Calculated properties

amorphous InGaZnO4, O atom (of a hydroxyl; neighbours Ga at 1.95 Å (which has 4 O), In at 2.31 Å (5 O), In at 2.37 Å (5 O); H at 0.983 Å; 0.98 Å from the defect) at interstitial H (charge +1; as a hydroxyl; nearest metals Ga at 2.4 Å, Ga at 2.6 Å, In at 2.7 Å, In at 2.8 Å and In at 2.8 Å) by HSE06 on r2SCAN geometries (remark: such values missed their lab check; a learned potential made the glass) → ¹⁷O QCC (C_Q) -4.62 MHz, asymmetry parameter of the nuclear quadrupole interaction 0.81
amorphous In-Ga-Zn oxide (In:Ga:Zn = 3:1:1), O atom (bonded to 3 In and 1 Ga; 3.09 Å from the defect) at an O vacancy (charge 0; the missing O was bonded to 2 In and 2 Zn; nearest metals In at 1.7 Å, Zn at 2.1 Å, In at 2.2 Å, Zn at 2.6 Å and Ga at 3.2 Å) by HSE06 on r2SCAN geometries (remark: such values missed their lab check; a learned potential made the glass) → ¹⁷O QCC (C_Q) 2.16 MHz
amorphous In-Ga-Zn oxide (In:Ga:Zn = 3:1:2), O atom (bonded to 2 In and 1 Zn; 3.07 Å from the defect) at an O vacancy (charge 0; the missing O was bonded to 1 In and 3 Zn; nearest metals In at 1.7 Å, Zn at 2.0 Å, Zn at 2.3 Å, Zn at 2.5 Å and Zn at 3.4 Å) by LAK on r2SCAN geometries (remark: such values missed their lab check; a learned potential made the glass; it may ionize in a larger cell) → ¹⁷O QCC (C_Q) 4.79 MHz
amorphous oxide of In and Ga in the atomic ratio 1:5, O atom (bonded to 3 In and 1 Ga; 2.87 Å from the defect) at interstitial H (charge -1; as a hydroxyl; nearest metals Ga at 2.5 Å, In at 2.5 Å, Ga at 2.5 Å, Ga at 2.8 Å and In at 2.9 Å) by LAK on r2SCAN geometries (remark: such values missed their lab check; a learned potential made the glass; metals trap two of the electrons, and in HSE06 such forms are almost never as stable as charge +1) → ¹⁷O QCC (C_Q) 2.67 MHz